A loss peak (mostly the antisymmetric deformation of CH3 bonded to Si) in the infrared difference spectrum (after less before, reacting groups only, field normal to the surface, 20 cm-1 line width) of the step O-SiMe3* + AlCl3 → O-AlCl2* + SiMe3Cl (earlier: SiMe3(NMe2) binds at O-H and loses NMe2 as HNMe2) on low-cristobalite SiO2(101) (single-silanol coverage: 4.9 nm⁻²) (cell area 1.6 nm²) was studied in r2SCAN+rVV10 (remark: such values missed their lab check in r2SCAN+rVV10; the product may have lower forms), where its harmonic vibrational frequency equals 1464 cm-1.

Within r2SCAN, the F(O)–Si(Ge) center in α-quartz germanium dioxide (space group P3_121) (charge +1, C1 symmetry, local vibrational mode: the 6th highest of 9, in a phonon gap) (remark: its lab check passed, but had no case like this) is found to have a ²⁸Si→³⁰Si isotope shift of the harmonic frequency for the defect's Si atom of -1.1 cm-1.

Within PBEsol on HSE06 geometries, the In(Ga)–Zn(Ga) center in beta-gallium oxide (charge 0, spin 1/2, on the Ga site with 4 O at a mean 1.84 Å and the Ga site with 6 O at a mean 2.00 Å, about Cs symmetry, nucleus: Ga with 6 O at 1.88 to 2.10 Å, 4.35 Å from the atom with the most spin, mean of 2 alike) (remark: the sign means little, as η is near 1) is found to have a CQ(⁶⁹Ga) of -16.3 MHz.

Within r2SCAN+rVV10, one Sr atom on free-standing pristine monolayer 1T-SnS2 (at its deepest site) (remark: at its deepest site an atom of Sn is displaced; a lower state that displaces an atom of the sheet isn't counted) is found to have a d⊥ from the sheet mid-plane of 2.87 Å.